Simulation summary

We ran harmonic transition-state theory on RPBE//rev-vdW-DF2 on the reaction Mo((CH3)3CN)2* → Mo(CH3C(CH2)(CH3)N)((CH3)3CN)* + H* on Mo(110) (remark: a ligand is bound by another atom than usual) and found that its log10 of the forward rate coefficient in s⁻¹ at 200 °C is 5.6, its log10 of the forward rate coefficient in s⁻¹ at 300 °C is 6.8, its log10 of the forward rate coefficient in s⁻¹ at 400 °C is 7.6 and its log10 of the reverse rate constant in s⁻¹ at 300 °C, per site at unit coverages is 1.6.